Task: estimate the r2SCAN result for AlCo2Sc6 (space group Immm).
Answer: net moment 0.00 μB per atom

Q: What does r2SCAN+rVV10 give for BiY3 (space group P4_2/n)?
A: The volume is 30.9 Å³ per atom.

Task: estimate the r2SCAN+rVV10 result for As2PdPtRb4 (space group C2/m).
Answer: magnetisation 0.052 T and spin polarisation at Fermi level -32 %

Task: estimate the HSE06 result for As2BaSe4 (space group Cc).
Answer: calculated least direct gap 2.03 eV and calculated band gap with spin-orbit coupling 1.87 eV